DFT results

Q: What does DFT-r2SCAN give for B1 Te2 Ti4 [I4/m]?
A: The B0 is 81 GPa.

Task: estimate the DFT-r2SCAN result for Ir3Pt [P4/mmm].
Answer: B0 346 GPa

Q: What does r2SCAN+rVV10 give for Ga1 La4 P1 S2 [P2/m]?
A: The B0 is 71 GPa.

Task: estimate the DFT-r2SCAN result for Mn4Ni5Zn [P4/mmm].
Answer: B0 155 GPa

Task: estimate the DFT-r2SCAN result for GdRu2Ge2 [I4/mmm].
Answer: B0 143 GPa

Task: estimate the r2SCAN+rVV10 result for AgMn2Te4 [Fd-3m].
Answer: B0 53 GPa

Task: estimate the DFT-r2SCAN result for La4 Rh3 [I-43d].
Answer: B0 61 GPa

Q: What does r2SCAN+rVV10 give for 1T-Gd2CCl2?
A: The B0 is 40 GPa.

Q: What does DFT-r2SCAN give for HfZrGa2 [I41md]?
A: The B0 is 128 GPa.

Q: What does DFT-r2SCAN give for Sr2SnS3F2 [Pnma]?
A: The B0 is 50 GPa.

Task: estimate the DFT-r2SCAN result for Pt2ZnIn2 [P-3m1].
Answer: B0 134 GPa

Q: What does r2SCAN+U give for Co1 F6 Hf1 [R-3]?
A: The B0 is 12 GPa.

Q: What does DFT-r2SCAN give for Zr2TiNi2Pd2As4 [Pm]?
A: The B0 is 140 GPa.

Q: What does DFT-r2SCAN give for Au2 Mg5 [Ibam]?
A: The B0 is 66 GPa.

Q: What does DFT-r2SCAN give for Au1 Co5 S8 [F-43m]?
A: The B0 is 116 GPa.

Task: estimate the DFT-r2SCAN result for Cd1 F6 Pt1 [R-3].
Answer: B0 33 GPa